First-principles data

ZnSe (F-43m) with Br replacing 3.12% of the Se atoms (6.9×10²⁰ cm⁻³), periodically repeated neutral dopants, lattice constants fixed at the undoped r2SCAN values, no SOC by r2SCAN (remark: the same calculation in HSE06 missed its lab check; the sampled k-points may miss some valleys) → ε_F − ε_v 2.993 eV, increase in the optical gap ΔE_g,opt 1.265 eV, optical effective mass of electrons m*_opt 0.395 mₑ, bare free-carrier plasmon energy 1.55 eV
ZnO (P63mc) with Bi on 2.78% of the Zn sites (1.2×10²¹ cm⁻³), periodic array of neutral dopants, at the undoped r2SCAN lattice, no spin-orbit coupling by TASK on r²SCAN geometries (remark: the same calculation in HSE06 missed its lab check) → ε_F − ε_v 3.195 eV, increase in the optical gap ΔE_g,opt 1.269 eV, optical effective mass of electrons m*_opt 0.515 mₑ, bare free-carrier plasmon energy 1.77 eV
InGaZnO4 (R3m) with W on 4% of the In sites (4.9×10²⁰ cm⁻³), crystal with Ga and Zn in separate layers, periodic array of neutral dopants, at the undoped r2SCAN lattice, site symmetry 3m, no spin-orbit coupling by LAK on r²SCAN geometries (remark: the same calculation in HSE06 missed its lab check; the band is ill-defined, so it's taken as rigid; dopant states pin the Fermi level, so the carrier count is an estimate) → ε_F − ε_v 2.570 eV, increase in the optical gap ΔE_g,opt 0.595 eV
F-43m phase of AlP with Si-for-Al substitution at 6.25% of the Al positions (doping level 1.5×10²¹ cm⁻³), periodically repeated neutral dopants, lattice constants fixed at the undoped r2SCAN values, no SOC by r2SCAN (remark: the same calculation in HSE06 missed its lab check) → ε_F − ε_v 2.366 eV, optical effective mass of electrons m*_opt 0.492 mₑ, bare free-carrier plasmon energy 2.06 eV